crystal; symmetry; theory; result
Ra2PtCmO6; Fm-3m; r²SCAN; "main component Vzz of the EFG tensor at Ra 0.00 ×10²¹ V/m²; main component Vzz of the EFG tensor at Pt 0.00 ×10²¹ V/m²; Vzz at the Cm site 0.00 ×10²¹ V/m²; main component Vzz of the EFG tensor at O 10.7 ×10²¹ V/m²; quadrupole asymmetry parameter for oxygen 0.00; size of the O NMR quadrupolar coupling CQ 6.60 MHz"
C12H14N2O; P21; r²SCAN+rVV10; "main component Vzz of the EFG tensor at O 16.1 ×10²¹ V/m²; quadrupole asymmetry parameter for oxygen 0.88; size of the O NMR quadrupolar coupling CQ 9.99 MHz; highest pure quadrupole resonance frequency of oxygen 2.69 MHz"
In3PO4; P63; r²SCAN; "main component Vzz of the EFG tensor at In -10.1 ×10²¹ V/m²; quadrupole asymmetry parameter for indium 0.22; size of the In NMR quadrupolar coupling CQ 189 MHz; highest pure quadrupole resonance frequency of indium 31.3 MHz; main component Vzz of the EFG tensor at P -0.048 ×10²¹ V/m²; quadrupole asymmetry parameter for phosphorus 0.00"
K2CoSi4O10; P-1; r²SCAN+U; "main component Vzz of the EFG tensor at Co -5.88 ×10²¹ V/m²; quadrupole asymmetry parameter for cobalt 0.87; size of the Co NMR quadrupolar coupling CQ 59.7 MHz; highest pure quadrupole resonance frequency of cobalt 11.8 MHz"